MgZnO2 (Pmc21) with 12.5% of the Mg sites occupied by Sb (2.6×10²¹ cm⁻³) (ordered alloy, periodic array of neutral dopants, at the undoped r2SCAN lattice, site symmetry m) was studied in DFT-r2SCAN (remark: not checked against measurements; the host is distorted throughout the cell; another form is close in energy, and other methods may prefer it), where its mean nearest-neighbor distance of Sb equals 2.265 Å, its shortest nearest-neighbor distance of Sb equals 2.077 Å, its longest nearest-neighbor distance of Sb equals 2.569 Å, its displacement of Sb from the lattice site equals 0.31 Å, its magnetic moment per dopant equals 1 μB and its mean nearest-neighbor distance of the replaced atom in the undoped host equals 1.964 Å.